First-principles data

hcp Ru (11-22)[1-100] symmetric tilt grain boundary containing Si, one solute atom per 0.95 nm² | r²SCAN (remark: this method missed its lab check) | ΔE_seg for the most stable segregation site, bulk Ru substitutional reference (negative = attractive) -0.33 eV